BaCuTiH6 (F-43m, no. 216), uniaxially strained by +0.5% along [111] by DFT-PBEsol -> mean atomic volume 11.9 Å³ per atom
Ti3C2N (Immm, no. 71) by PET-OMat-S (machine-learned potential) -> mean atomic volume 10.0 Å³ per atom
Co8BC3 (C2/m, no. 12), magnetic ordering: ferromagnetic by DFT-PBEsol -> mean atomic volume 8.9 Å³ per atom
Hf2V3Cu (R-3m) by DFT-r2SCAN -> mean atomic volume 15.8 Å³ per atom
Sc3O (P6322, no. 182), (0001) in-plane biaxial strain of +1% by DFT-PBEsol -> mean atomic volume 17.5 Å³ per atom
CaCuBi (P4/nmm, no. 129) by PET-OMat-S (machine-learned potential) -> mean atomic volume 24.9 Å³ per atom
Co2Sn3 (P-4c2, no. 116) by DFT-PBEsol -> mean atomic volume 17.5 Å³ per atom
ScB3N4 (Amm2, no. 38), ordered variant in Ima2 by PET-OMat-S (machine-learned potential) -> mean atomic volume 8.2 Å³ per atom